The (20-25) surface plane of Mn3TiVZr [#160] was studied in r2SCAN meta-GGA, where its surface energy γ equals 2.23 J/m².